First-principles data

[transition-state theory on r2SCAN+rVV10 (no better than guessing on published processes)] pristine Cu(111) against a methylated amorphous SiO2 model of SiOCH bearing 2.8 Si-CH3 and 1.4 OH groups per nm², initial uptake of isopropoxodimethylaluminium with no inhibitor, 10 Pa precursor partial pressure (remark: this method missed its lab check on sticking probabilities; first steps on ideal surfaces, not a film's selectivity; one patch of a glass that a learned potential made; the slab may have a lower form; this approach missed its lab check on selectivity; uptake on Cu(111) may be too high; uptake on SiOCH may be too high): orders of magnitude by which uptake on Cu(111) is faster than on SiOCH at 150 °C = 0.0, orders of magnitude by which uptake on Cu(111) is faster than on SiOCH at 250 °C = 0.0, orders of magnitude by which uptake on Cu(111) is faster than on SiOCH at 350 °C = 0.0